* rhombohedral YSc7O4 (R3m): r2SCAN ρ(300 K) for 8 nm × 8 nm wire from r2SCAN 149.3 μΩ cm
* hexagonal AcCu2Al3 (P6/mmm): r2SCAN ρ(300 K) for 8 nm × 8 nm wire from r2SCAN 30.6 μΩ cm